- BaPbSn2O6 (space group Pmm2), -4.5% biaxial strain in the (010) plane, other dimensions held: HSE06@PBE theoretical band gap 3.62 eV
- Re2GaC (space group P63/mmc), at 10 GPa: SCAN theoretical band gap 0.00 eV
- SrCa2YTe4 (space group P2/m, #10): HSE06 hybrid DFT theoretical band gap 0.00 eV
- Zn4Cu3 (space group I4/mmm, #139), +3% [110] uniaxial strain, lateral dimensions fixed: GGA-PBEsol theoretical band gap 0.00 eV